Computed values

ωB97M-V/SMD//B3LYP-D4 predicts that the aqueous cleavage of the Si-O bond of Si(OH)2-O in the ring Si(OH)2O(SiH2O)2 (a cluster model of strained SiO2) by OH⁻ with N(CH3)4⁺ (3 further explicit waters, etchant at 1 mol/L, its parts already together, associative path) (remark: this method missed its lab check) has an electronic energy ΔE of the prereaction complex referenced to the free reactants of -99.8 kJ/mol, an E<sub>elec</sub> rel. to isolated reactants (TS1, Si-O formation, 2 × H transfer) of -43.4 kJ/mol, an E<sub>el</sub>(adduct intermediate) − E<sub>el</sub>(separated reactants) of -90.2 kJ/mol, a TS2 electronic energy (Si-O bond breaks, vs. free reactants) of -68.7 kJ/mol and an electronic energy of the product complex relative to the isolated reactants of -106.3 kJ/mol.

ωB97M-V/SMD//B3LYP-D4 predicts that H<sub>3</sub>O⁺-mediated Si–N hydrolysis in the SiN_x cluster model Si(NH<sub>2</sub>)<sub>3</sub>-NH<sub>2</sub> in aqueous acid (1 further explicit water, etchant at 1 mol/L, associative path) (remark: this method missed its lab check; with so few waters the separated reactants lie too high, so the etchant seems too reactive) has an electronic energy ΔE of the prereaction complex referenced to the free reactants of -110.8 kJ/mol, a ΔE<sub>elec</sub> of TS1 (Si-O formation) vs. separated reactants of -91.5 kJ/mol, a relative electronic energy of the first intermediate (adduct, separated reactants = 0) of -100.6 kJ/mol, an E<sub>el</sub>(TS2, 2 H transfers) − E<sub>el</sub>(separated reactants) of -76.2 kJ/mol, an electronic energy of the adduct intermediate IM2 with respect to the separated reactants of -185.2 kJ/mol and an electronic energy of the third transition state (Si–N bond breaking) with respect to the separated reactants of -133.6 kJ/mol.

ωB97M-V/SMD//B3LYP-D4 gives the aqueous cleavage of the Si-O bond of Si(OH)3-OH by OH⁻ with N(CH3)4⁺ (3 further explicit waters, etchant at 1 mol/L, its parts already together, associative path) (remark: this method missed its lab check) an electronic energy ΔE of the prereaction complex referenced to the free reactants of -90.2 kJ/mol, a ΔE<sub>elec</sub> of TS1 (Si-O formation) vs. separated reactants of -39.3 kJ/mol, an E<sub>el</sub>(adduct intermediate) − E<sub>el</sub>(separated reactants) of -72.8 kJ/mol, a TS2 electronic energy (Si-O bond breaks, vs. free reactants) of -40.4 kJ/mol and an electronic energy of the product complex relative to the isolated reactants of -86.2 kJ/mol.

ωB97M-V/SMD//B3LYP-D4 predicts that aqueous-phase oxidation of the Si-Si bond of Si(OH)<sub>3</sub>-Si(SiH<sub>3</sub>)<sub>2</sub>GeH<sub>3</sub> (SiGe cluster model) by HO<sub>2</sub>⁻ (3 further explicit waters, etchant at 1 mol/L, multistep oxidation) (remark: this method missed its lab check) has an electronic energy ΔE of the prereaction complex referenced to the free reactants of -91.2 kJ/mol, a ΔE<sub>elec</sub> of TS1 (Si-O formation) vs. separated reactants of -56.0 kJ/mol, an E<sub>el</sub>(adduct intermediate) − E<sub>el</sub>(separated reactants) of -82.3 kJ/mol, an electronic energy of the second transition state relative to the separated reactants (Si-O forms, Si-Si breaks, O-O breaks and 2 H transfers) of -48.8 kJ/mol and an electronic energy of the product complex relative to the isolated reactants of -599.3 kJ/mol.

ωB97M-V/SMD//B3LYP-D4 predicts that the cleavage of the Si–O bond in Si(CH<sub>2</sub>Cl)(CH<sub>3</sub>)<sub>2</sub>-OSiH<sub>3</sub> (a model cluster for a silylated oxide or low-k dielectric) by aqueous OH⁻ (3 further explicit waters, etchant at 1 mol/L, associative path) (remark: this method missed its lab check) has an electronic energy ΔE of the prereaction complex referenced to the free reactants of -28.6 kJ/mol, a ΔE<sub>elec</sub> of TS1 (Si-O formation) vs. separated reactants of -5.8 kJ/mol, an E<sub>el</sub>(adduct intermediate) − E<sub>el</sub>(separated reactants) of -26.4 kJ/mol, a TS2 electronic energy (Si-O bond breaks, vs. free reactants) of -15.8 kJ/mol and an electronic energy of the product complex relative to the isolated reactants of -64.2 kJ/mol.

ωB97M-V/SMD//B3LYP-D4 predicts that the Si-O bond-breaking step in wet etching of Hf silicate by aqueous HF (cluster model SiF<sub>3</sub>-OHf(OH)<sub>3</sub>) (3 further explicit waters, etchant at 1 mol/L, associative path) (remark: this method missed its lab check; includes the metal's uptake of water; the metal may hold too few waters; forms with a further bridge, which can be much lower, were left out) has an electronic energy ΔE of the prereaction complex referenced to the free reactants of -128.3 kJ/mol, a ΔE<sub>elec</sub> of TS1 (Si-F formation) vs. separated reactants of -115.2 kJ/mol, a relative electronic energy of the first intermediate (adduct, separated reactants = 0) of -145.3 kJ/mol, an E<sub>el</sub>(TS2, 2 H transfers) − E<sub>el</sub>(separated reactants) of -94.6 kJ/mol, an electronic energy of the adduct intermediate IM2 with respect to the separated reactants of -125.5 kJ/mol and an electronic energy of the third transition state (formation of the Si–O bond) with respect to the isolated reactants of -109.4 kJ/mol.

ωB97M-V/SMD//B3LYP-D4 gives the aqueous cleavage of the Sc-N bond of ScCl2(H2O)-NHSc(OH)2(H2O) (a cluster model of ScN) by H2O2 (keeping its O-O bond) (3 further explicit waters, etchant at 1 mol/L, a path on which the metal first binds the new group) (remark: this method missed its lab check; includes the metal's uptake of water; the metal may hold too few waters; forms with a further bridge, which can be much lower, were left out) an electronic energy ΔE of the prereaction complex referenced to the free reactants of -165.3 kJ/mol, a ΔE<sub>elec</sub> of TS1 (Sc-O formation) vs. separated reactants of -153.7 kJ/mol, an electronic energy of the 1st intermediate (target bond intact, non-water ligand added to the metal) minus the sum of the electronic energies of the isolated reactants of -171.1 kJ/mol, an electronic energy of TS2 (H transfer) relative to the separated reactants of -168.9 kJ/mol, an E<sub>el</sub>(INT2) − E<sub>el</sub>(separated reactants) with the bond intact and a new non-H2O ligand on the metal of -189.0 kJ/mol and an electronic energy of the product complex relative to the isolated reactants of -240.8 kJ/mol.

ωB97M-V/SMD//B3LYP-D4 gives the aqueous cleavage of the Ge-O bond of GeH3-OH by HF with H3O⁺ (3 further explicit waters, etchant at 1 mol/L, its parts already together, associative path) (remark: this method missed its lab check) an electronic energy ΔE of the prereaction complex referenced to the free reactants of -38.0 kJ/mol.

ωB97M-V/SMD//B3LYP-D4 predicts that Si-H bond cleavage in Si(SiH<sub>3</sub>)<sub>3</sub>-H (Si cluster model) by aqueous HF (6 further explicit waters, etchant at 1 mol/L, associative path) (remark: this method missed its lab check) has an electronic energy ΔE of the prereaction complex referenced to the free reactants of -28.1 kJ/mol, an E<sub>elec</sub> rel. to isolated reactants (TS1, Si-F formation, 2 × H transfer) of 24.7 kJ/mol, an E<sub>el</sub>(adduct intermediate) − E<sub>el</sub>(separated reactants) of 17.3 kJ/mol, an electronic energy change from the separated reactants to the second transition state, in which the Si–H bond is cleaved and H is transferred of 41.1 kJ/mol and an electronic energy of the product complex relative to the isolated reactants of -62.9 kJ/mol.

ωB97M-V/SMD//B3LYP-D4 predicts that the reaction of HF with Zr(OH)<sub>3</sub>–OZr(OH)<sub>3</sub> (model compound for ZrO<sub>2</sub>) that cleaves the Zr–O linkage in aqueous solution (2 further explicit waters, etchant at 1 mol/L, a path on which the metal first binds the new group) (remark: this method missed its lab check; includes the metal's uptake of water; the metal may hold too few waters; forms with a further bridge, which can be much lower, were left out) has an electronic energy ΔE of the prereaction complex referenced to the free reactants of -111.6 kJ/mol, a ΔE<sub>elec</sub> of TS1 (Zr-F formation) vs. separated reactants of -96.9 kJ/mol, an electronic energy of the 1st intermediate (target bond intact, non-water ligand added to the metal) minus the sum of the electronic energies of the isolated reactants of -173.7 kJ/mol, an electronic energy of TS2 (H transfer) relative to the separated reactants of -110.0 kJ/mol, an E<sub>el</sub>(INT2) − E<sub>el</sub>(separated reactants) with the bond intact and a new non-H2O ligand on the metal of -176.0 kJ/mol and an electronic energy of the third transition state (Zr–O bond breaking) with respect to the separated reactants of -125.2 kJ/mol.

ωB97M-V/SMD//B3LYP-D4 gives Al–As bond cleavage in AlCl2(H2O)-AsH2 (a cluster model of AlAs) by H3PO4 in aqueous solution (3 additional explicit waters, etchant concentration 1 mol/L, via initial coordination of the entering group to the metal) (remark: this method missed its lab check; includes the metal's uptake of water; the metal may hold too few waters) an electronic energy ΔE of the prereaction complex referenced to the free reactants of -62.5 kJ/mol, an E(TS1) − E(separated reactants), H transfer of -46.6 kJ/mol, an electronic energy of the first intermediate relative to the separated reactants (with the bond whole and no new group other than water on the metal) of -130.9 kJ/mol, a TS2 electronic energy referenced to the free reactants (Al-O bond-forming step) of -90.4 kJ/mol, an E<sub>el</sub>(INT2) − E<sub>el</sub>(separated reactants) with the bond intact and a new non-H2O ligand on the metal of -156.0 kJ/mol and an electronic energy of the third transition state (Al–As bond breaking) with respect to the separated reactants of -148.2 kJ/mol.

ωB97M-V/SMD//B3LYP-D4 gives the SiH<sub>2</sub>(SiH<sub>3</sub>)-H cluster (silicon model) with its Si-H bond oxidized by H<sub>2</sub>O<sub>2</sub> and NH<sub>3</sub> in aqueous solution (3 further explicit waters, etchant at 1 mol/L, its parts already together, multistep oxidation) (remark: this method missed its lab check) an electronic energy ΔE of the prereaction complex referenced to the free reactants of -21.9 kJ/mol, a ΔE<sub>elec</sub> of TS1 (Si-O formation) vs. separated reactants of 2.0 kJ/mol, an E<sub>el</sub>(adduct intermediate) − E<sub>el</sub>(separated reactants) of -3.5 kJ/mol, a second-TS electronic energy referenced to the separated reactants, H-O forms, Si-H breaks and O-O breaks of 57.6 kJ/mol and an electronic energy of the product complex relative to the isolated reactants of -445.8 kJ/mol.

ωB97M-V/SMD//B3LYP-D4 predicts that the Si–B scission in SiF<sub>3</sub>–BH<sub>3</sub>⁻ by HF<sub>2</sub>⁻ in aqueous solution (cluster model for boron-doped Si) (3 further explicit waters, etchant at 1 mol/L, associative path) (remark: this method missed its lab check; continuum solvation is poor at so high a charge) has an electronic energy ΔE of the prereaction complex referenced to the free reactants of -16.2 kJ/mol, an electronic energy change from the isolated reactants to the first TS (silicon–fluorine bond formation and hydrogen transfer) of 6.0 kJ/mol, a relative electronic energy of the first intermediate (adduct, separated reactants = 0) of -1.0 kJ/mol, an electronic energy of TS2 (H transfer) relative to the separated reactants of 50.7 kJ/mol, an electronic energy of the adduct intermediate IM2 with respect to the separated reactants of -52.2 kJ/mol and an electronic energy of the third transition state (Si–B bond breaking) with respect to the separated reactants of -24.0 kJ/mol.

ωB97M-V/SMD//B3LYP-D4 gives the aqueous cleavage of the Si-Si bond of SiH(OSiH3)(SiH3)-SiH3 (a cluster model of silicon's native oxide) by water (helped by H3PO4) (3 further explicit waters, etchant at 1 mol/L, associative path) (remark: this method missed its lab check) an electronic energy ΔE of the prereaction complex referenced to the free reactants of -37.3 kJ/mol, an electronic energy change from the isolated reactants to the first TS (silicon–oxygen bond formation and hydrogen transfer) of 52.0 kJ/mol, a relative electronic energy of the first intermediate (adduct, separated reactants = 0) of 35.7 kJ/mol, a second-transition-state electronic energy ΔE measured from the isolated reactants (Si–Si bond scission) of 58.8 kJ/mol, an E<sub>elec</sub> rel. to isolated reactants (2nd intermediate, bond broken, new group on centre) of 48.9 kJ/mol and an E<sub>rel</sub> of TS3 (2 H transfers, electronic energy, zero at isolated reactants) of 59.2 kJ/mol.

ωB97M-V/SMD//B3LYP-D4 gives the reaction of H<sub>3</sub>PO<sub>4</sub> with Si(OSiH<sub>3</sub>)F<sub>2</sub>–OSiH<sub>3</sub> (model compound for SiO<sub>2</sub>) that cleaves the Si–O linkage in aqueous solution (2 further explicit waters, etchant at 1 mol/L, associative path) (remark: this method missed its lab check) an electronic energy ΔE of the prereaction complex referenced to the free reactants of -32.6 kJ/mol, a ΔE<sub>elec</sub> of TS1 (Si-O formation) vs. separated reactants of -38.8 kJ/mol, a relative electronic energy of the first intermediate (adduct, separated reactants = 0) of -35.3 kJ/mol, an electronic energy of TS2 (H transfer) relative to the separated reactants of -10.5 kJ/mol, an electronic energy of the adduct intermediate IM2 with respect to the separated reactants of -14.7 kJ/mol and an electronic energy of the third transition state (Si–O bond breaking) with respect to the separated reactants of -4.8 kJ/mol.

ωB97M-V/SMD//B3LYP-D4 gives Si(OSiH<sub>3</sub>)(OH)<sub>2</sub>–OSiH<sub>3</sub> + H<sub>3</sub>O⁺(aq) (Si–O acid hydrolysis, SiO<sub>2</sub> cluster model) (2 further explicit waters, etchant at 1 mol/L, associative path) (remark: this method missed its lab check; probably too high, as the hydronium must stay beside the bond) an electronic energy ΔE of the prereaction complex referenced to the free reactants of -31.5 kJ/mol, an electronic energy change from the isolated reactants to the first TS (silicon–oxygen bond formation and hydrogen transfer) of 19.9 kJ/mol, an E<sub>el</sub>(adduct intermediate) − E<sub>el</sub>(separated reactants) of 11.0 kJ/mol, an E<sub>elec</sub>(TS2, Si–O breaking and H transfer) − E<sub>elec</sub>(separated reactants) of 22.6 kJ/mol and an electronic energy of the product complex relative to the isolated reactants of -14.9 kJ/mol.